Crystal & Case & Functional & Remark & Result \\
\hline
Al(CH3)2Cl(ads) → Al(CH3)Cl(ads) + CH3(ads) on Al3Ta(110) with Al termination & - & optB88-vdW//rev-vdW-DF2 & the same calculation in rev-vdW-DF2 missed its lab check; the saddle has no imaginary mode on a rigid slab & E_a from the adsorbed reactant 0.45 eV; apparent activation barrier, referenced to the gas-phase reactant -1.03 eV \\
conversion of an adsorbed C6 ring into an adsorbed C6 chain on Rh(111) & chain-C6: a chain of bare carbon atoms, ring-C6: a ring of bare carbon atoms & rev-vdW-DF2 & this method missed its lab check & E_a from the adsorbed reactant 1.17 eV \\
the reaction cyclo[C(CHC)CHCHCHCH]* → CHCHC(CHC)CHCH* on Ni(111) & - & rev-vdW-DF2 & this method missed its lab check & E_a from the adsorbed reactant 0.99 eV \\
reaction Co(tmeda)* → Co* + tmeda* on Co(0001) & tmeda: tetramethylethylenediamine & rev-vdW-DF2 & this method missed its lab check & E_a from the adsorbed reactant 1.46 eV \\